Simulation summary

Formula  System  Theory  Remark  Log10 of the permeability in mol/(m s Pa) (that cell's, dilute gas, 25 °C)  Log10 of the permeability in mol/(m s Pa) (that cell's, dilute gas, 200 °C)  Log10 of the permeability in mol/(m s Pa) (that cell's, dilute gas, 400 °C)  Log10 of the permeability in mol/(m s Pa) (that cell's, dilute gas, 900 °C)
amorphous SiO2  one NO molecule, at one cell's bottleneck, in a ring of 8 Si and 8 O atoms, centred 2.04 Å from the nearest atom of the undisturbed glass, closest contact N to O 2.47 Å  transition-state theory on r²SCAN+rVV10  not checked against measurements; a learned potential made the glass; the search can miss sites where the gas takes an electron or reacts; uncertain by an order of magnitude or more; a real film may be far more permeable  -26.4  -22.4  -20.2  -18.0